{"formula": "(100) AgCl surface", "case": "reaction Ag(acac)* → Ag vacancy + Ag(acac)(g) at a top Ag atom (originally bonded to 4 Cl), surface area of 1.81 nm² per cell", "xc": "r2SCAN+rVV10", "remark": "not checked against measurements; the whole slab distorted, so it may not be the real surface", "energy change on desorption of the etch product [eV]": 2.97}
{"formula": "Pt(111) with an adatom", "case": "reaction PtCl2(NH3)2* → PtCl2(NH3)2(g) at the added Pt atom (originally bonded to 3 Pt), surface area of 1.67 nm² per cell", "xc": "rev-vdW-DF2//r2SCAN+rVV10", "remark": "not checked against measurements; a state may be metastable; its electronic state is in doubt; r2SCAN+rVV10's magnetism here may be an artefact", "energy change on desorption of the etch product [eV]": 2.32}
{"formula": "amorphous Al2O3 with 7.2 F per nm²", "case": "reaction Al(C2H5)3* → Al vacancy + Al(C2H5)3(g) at a top Al atom (originally bonded to 2 O and 2 F), 1.11 nm² cell", "xc": "rev-vdW-DF2//r2SCAN+rVV10", "remark": "not checked against measurements; a state may be metastable; one patch of a glass that a learned potential made; the surface is metastable, as it has a lower form", "energy change on desorption of the etch product [eV]": 1.28}
{"formula": "ZnF₂ (110) with one ZnF₂ unit added", "case": "reaction ZnCl2* → ZnCl2(g) at the added Zn atom (originally bonded to 5 F), surface area of 1.65 nm² per cell", "xc": "r2SCAN+rVV10", "remark": "not checked against measurements", "energy change on desorption of the etch product [eV]": 1.98}
{"formula": "fluorinated β-Ga₂O₃(010), θ(F) = 11.6 nm⁻²", "case": "reaction Ga(N2H4)2* + 3 F* → Ga vacancy + GaF3(N2H4)2(g) at a top Ga atom (originally bonded to 3 F and 2 O), surface area of 1.37 nm² per cell", "xc": "rev-vdW-DF2//r2SCAN+rVV10", "remark": "not checked against measurements; a state may be metastable; the surface is metastable, as it has a lower form", "energy change on desorption of the etch product [eV]": 4.58}
{"formula": "MgCl2(10-14)", "case": "reaction Mg(OCH3)* + Cl* → Mg vacancy + MgCl(OCH3)(g) at a top Mg atom (originally bonded to 5 Cl), 1.56 nm² cell", "xc": "r2SCAN+rVV10", "remark": "not checked against measurements", "energy change on desorption of the etch product [eV]": 4.02}
{"formula": "(110) MgF₂ surface", "case": "reaction Mg(NMe2)2* → Mg vacancy + Mg(NMe2)2(g) at a top Mg atom (originally bonded to 5 F), surface area of 1.58 nm² per cell", "xc": "HSE06-D3(BJ)//r2SCAN+rVV10", "remark": "not checked against measurements; a state may be metastable", "energy change on desorption of the etch product [eV]": 3.67}
{"formula": "clean bixbyite In₂O₃(111)", "case": "reaction In(Me2amd)3* + 3 H* (on O) → In vacancy holding 3 H + In(Me2amd)3(g) (Me2amd = N,N'-dimethylacetamidinate) at a top In atom (originally bonded to 5 O), surface area of 1.78 nm² per cell", "xc": "HSE06-D3(BJ)//r2SCAN+rVV10", "remark": "not checked against measurements; a state may be metastable", "energy change on desorption of the etch product [eV]": 3.35}
{"formula": "LaCl3(10-10)", "case": "reaction La(CO)2* + 3 Cl* → La vacancy + LaCl3(CO)2(g) at a top La atom (originally bonded to 8 Cl), 1.96 nm² cell", "xc": "ωB97M-V//r2SCAN+rVV10", "remark": "not checked against measurements; a state may be metastable", "energy change on desorption of the etch product [eV]": 5.07}
{"formula": "amorphous AlOF", "case": "reaction AlCl2* + F* → Al vacancy + AlFCl2(g) at a top Al atom (originally bonded to 4 F and 2 O), in a rebuilt form of the surface, 1.39 nm² cell", "xc": "HSE06-D3(BJ)//r2SCAN+rVV10", "remark": "not checked against measurements; a state may be metastable; one site of one small amorphous model", "energy change on desorption of the etch product [eV]": 5.19}
{"formula": "α-AlF₃(011̄2) carrying one AlF₃ adspecies", "case": "reaction Al(PMe3)2* + 3 F* → AlF3(PMe3)2(g) at the added Al atom (originally bonded to 5 F), surface area of 1.92 nm² per cell", "xc": "HSE06-D3(BJ)//r2SCAN+rVV10", "remark": "not checked against measurements; a state may be metastable", "energy change on desorption of the etch product [eV]": 3.43}
{"formula": "bare Cu₂O(111) surface", "case": "reaction Cu(tfac)* + H* (on O) → Cu vacancy holding 1 H + Cu(tfac)(g) (tfac = trifluoroacetylacetonate) at a top Cu atom (originally bonded to 1 O), surface area of 1.24 nm² per cell", "xc": "r2SCAN+rVV10", "remark": "not checked against measurements; its electronic state is in doubt", "energy change on desorption of the etch product [eV]": 3.26}
{"formula": "(100) crystal face of the δ form of ZnCl₂", "case": "reaction Zn(C2H5)* + Cl* → Zn vacancy + ZnCl(C2H5)(g) at a top Zn atom (originally bonded to 4 Cl), surface area of 1.82 nm² per cell", "xc": "rev-vdW-DF2//r2SCAN+rVV10", "remark": "not checked against measurements", "energy change on desorption of the etch product [eV]": 1.46}
{"formula": "(110) CuCl surface", "case": "reaction Cu(CNCH3)2* + Cl* → Cu vacancy + CuCl(CNCH3)2(g) at a top Cu atom (originally bonded to 3 Cl), surface area of 1.60 nm² per cell", "xc": "HSE06-D3(BJ)//r2SCAN+rVV10", "remark": "not checked against measurements; the whole slab distorted, so it may not be the real surface", "energy change on desorption of the etch product [eV]": 2.68}
{"formula": "CuCl2(001)", "case": "reaction Cu(CO)* + 2 Cl* → Cu vacancy + CuCl2(CO)(g) at a top Cu atom (originally bonded to 4 Cl), 1.67 nm² cell", "xc": "RPBE//r2SCAN+rVV10", "remark": "not checked against measurements; a lower magnetic state may exist; an electron also moves, which the equation doesn't show; its electronic state is in doubt", "energy change on desorption of the etch product [eV]": 0.61}
{"formula": "(011̄2) InF₃ surface", "case": "reaction In(C2H5)2* + F* → In vacancy + InF(C2H5)2(g) at a top In atom (originally bonded to 6 F), surface area of 1.17 nm² per cell", "xc": "HSE06-D3(BJ)//r2SCAN+rVV10", "remark": "not checked against measurements; a state may be metastable", "energy change on desorption of the etch product [eV]": 2.68}
{"formula": "β-ZrF4(100)", "case": "reaction ZrH4* → Zr vacancy + ZrH4(g) at a top Zr atom (originally bonded to 6 F), 1.54 nm² cell", "xc": "RPBE//r2SCAN+rVV10", "remark": "not checked against measurements", "energy change on desorption of the etch product [eV]": 1.66}
{"formula": "(111) CaF₂ surface", "case": "reaction Ca* + 2 F* → Ca vacancy + CaF2(g) at a top Ca atom (originally bonded to 7 F), surface area of 1.52 nm² per cell", "xc": "r2SCAN+rVV10", "remark": "not checked against measurements", "energy change on desorption of the etch product [eV]": 6.55}
{"formula": "Ru(0001) with an adatom", "case": "reaction Ru(CO)2* → Ru(CO)2(g) at the added Ru atom (originally bonded to 3 Ru), 1.57 nm² cell", "xc": "rev-vdW-DF2//r2SCAN+rVV10", "remark": "not checked against measurements; a state may be metastable; its electronic state is in doubt", "energy change on desorption of the etch product [eV]": 4.38}
{"formula": "five-coordinate site of GaF₃(011̄2)", "case": "reaction Ga(C2H5)* + 2 F* → Ga vacancy + GaF2(C2H5)(g) at a top Ga atom (originally bonded to 5 F), surface area of 2.01 nm² per cell", "xc": "ωB97M-V//r2SCAN+rVV10", "remark": "not checked against measurements; a state may be metastable", "energy change on desorption of the etch product [eV]": 3.71}
{"formula": "(0001) LaF₃ surface", "case": "reaction La(CH3)2* + F* → La vacancy + LaF(CH3)2(g) at a top La atom (originally bonded to 9 F), surface area of 1.33 nm² per cell", "xc": "rev-vdW-DF2//r2SCAN+rVV10", "remark": "not checked against measurements", "energy change on desorption of the etch product [eV]": 5.02}
{"formula": "(001) SnF₄ surface", "case": "reaction Sn(py)* + 4 F* → Sn vacancy + SnF4(py)(g) (py = pyridine) at a top Sn atom (originally bonded to 6 F), surface area of 1.65 nm² per cell", "xc": "r2SCAN+rVV10", "remark": "not checked against measurements", "energy change on desorption of the etch product [eV]": 5.00}
{"formula": "fluorinated monoclinic ZrO₂(1̄11) surface at a F coverage of 18.0 nm⁻²", "case": "reaction ZrCl4* → Zr vacancy + ZrCl4(g) at a top Zr atom (originally bonded to already come out onto the surface, 6.4 Å from its site, and has 6 F), for a reconstructed variant of the surface, lateral cell area 1.33 nm²", "xc": "r2SCAN+rVV10", "remark": "not checked against measurements; a state may be metastable; the surface has many rebuilt forms, and lower ones may exist; the surface is metastable, as it has a lower form", "energy change on desorption of the etch product [eV]": 2.09}
{"formula": "NiCl₂ (101̄4) with one NiCl₂ unit added", "case": "reaction Ni(CH3)* + Cl* → NiCl(CH3)(g) at the added Ni atom (originally bonded to 4 Cl), surface area of 1.44 nm² per cell", "xc": "HSE06-D3(BJ)//r2SCAN+rVV10", "remark": "not checked against measurements; another spin state is close in energy", "energy change on desorption of the etch product [eV]": 0.97}